Calculated properties

Q: What does r2SCANh give for tetragonal ZnY2SnN4 [I-42m]?
A: The calculated band gap is 1.8 eV.

Q: What does HSE06 give for NiCuSn2 [P21/m]?
A: The calculated band gap is 0.0 eV.

Task: estimate the HSE06 result for monoclinic FeSbSe [P21/c] (-2.4% isotropic strain within the (001) plane).
Answer: calculated band gap 1.3 eV

Q: What does HSEsol give for MAX-phase Ti2AlN?
A: The calculated band gap is 0.0 eV.
When it is measured, the band gap is 0 eV (MAX phase, a metal, no gap).